DFT results

| Crystal | Symmetry | Theory | Result |
|---|---|---|---|
| Mg₄ZnIn₅ | P4/mmm | r²SCAN | ρ 5.52 g/cm^3 |
| inverse trirutile V₂WO₆ | - | r2SCAN+U | enthalpy of formation -2.4 eV/atom |
| Zr₂Fe₃Rh | P6₃/mmc | r²SCAN | optical dielectric constant (real part, 633 nm) -1.8; imaginary dielectric function ε2(633 nm) 29 |
| Rb₂TcBrCl₅ | I4mm | r2SCAN+rVV10 | antiferromagnetic ordering temperature 17 K; T_ord (mean field) 27 K; Curie–Weiss temperature -59 K; width of the magnon spectrum 7.4 meV; maximum spin-wave velocity 5.6 km s⁻¹; slowest spin-wave velocity vsw 2.0 km s⁻¹ |